Simulation summary

SnWS3Se (space group P3m1), +2% biaxial strain in the (0001) plane, other dimensions held | r2SCAN+D3(BJ) | mean distance to the nearest neighbour: 2.541 Å | shortest distance from Sn to its first shell of neighbours: 2.569 Å | longest distance from Sn to its first shell of neighbours: 2.575 Å
Ge2SbGaTe5 (space group P3m1, No. 156), +1.5% biaxial strain in the (0001) plane, other dimensions held | rev-vdW-DF2 | mean distance to the nearest neighbour: 2.947 Å | shortest distance from Te to its first shell of neighbours: 2.804 Å | longest distance from Te to its first shell of neighbours: 3.206 Å
ordered Sc0.5Al0.5N (space group P4/mmm, No. 123), on the lattice of ScGaN2 | PBE | mean distance to the nearest neighbour: 2.206 Å | mean distance from the Al site to its 6 nearest neighbours: 2.213 Å
NiSnAs2 (space group R3m, No. 160), +2% uniaxial strain along [11-20], other dimensions held | PBE | mean distance to the nearest neighbour: 2.421 Å | shortest distance from Ni to its first shell of neighbours: 2.323 Å | longest distance from Ni to its first shell of neighbours: 2.374 Å
TaNb5C2N4 (space group C2/m, No. 12), +1.6% biaxial strain in the (010) plane, other dimensions held | r²SCAN | mean distance to the nearest neighbour: 2.204 Å | shortest distance from C to its first shell of neighbours: 2.183 Å | longest distance from C to its first shell of neighbours: 2.201 Å
LuYTa2O8 (space group C2, No. 5), on the lattice of LaYTa2O8 | PBEsol | mean distance to the nearest neighbour: 1.978 Å | mean distance from the Lu site to its 8 nearest neighbours: 2.390 Å
InGaAl2Se6 (space group Pm), +3% shear strain between [001] and [010] | PBEsol | mean distance to the nearest neighbour: 2.398 Å | shortest distance from Se to its first shell of neighbours: 2.327 Å | longest distance from Se to its first shell of neighbours: 2.625 Å
WNbTe4, sheet, +1% biaxial strain in its plane | PBEsol | mean distance to the nearest neighbour: 2.733 Å | height between the outermost atoms: 3.807 Å | shortest distance from Te to its first shell of neighbours: 2.712 Å | longest distance from Te to its first shell of neighbours: 2.804 Å
KCs3BrICl2 (space group P4/mmm, No. 123), +3% shear strain between [001] and [100] | PBEsol | mean distance to the nearest neighbour: 3.480 Å | shortest distance from Cl to its first shell of neighbours: 3.480 Å | longest distance from Cl to its first shell of neighbours: 3.584 Å
HfSi3O8 (space group P3m1), on the lattice of GeSi3O8 | r²SCAN | mean distance to the nearest neighbour: 1.582 Å | mean distance from the Hf site to its 4 nearest neighbours: 1.838 Å
K2PdC2 (space group P-3m1, No. 164), -2.25% biaxial strain in the (10-10) plane, other dimensions held | PBEsol | mean distance to the nearest neighbour: 2.064 Å | shortest distance from C to its first shell of neighbours: 1.261 Å | longest distance from C to its first shell of neighbours: 1.261 Å
Mg4AsBr5 (space group P-62m), on the lattice of Mg4AsCl5 | PBEsol | mean distance to the nearest neighbour: 2.515 Å | mean distance from the Br site to its 3 nearest neighbours: 2.576 Å